DFT results

RPBE predicts that the (111) surface of orthorhombic Sr2Cu3O5 (Cmmm) has an adsorption energy of H by RPBE of -1.65 eV, an adsorption energy of CH3 by RPBE of -0.28 eV and an adsorption energy of H less that of CH3 by RPBE of -1.36 eV.